DFT-r2SCAN gives melt-quenched amorphous 33.8La<sub>2</sub>O<sub>3</sub>·49.6SiO<sub>2</sub>·16.5Al<sub>2</sub>O<sub>3</sub> (remark: a learned potential made the glass) a computed band gap E<sub>g</sub> including band-tail states of 4.38 eV.
DFT-HSE06 predicts that amorphous Si54Al24La22 oxide (remark: a learned potential made the glass) has a computed band gap E<sub>g</sub> including band-tail states of 5.79 eV.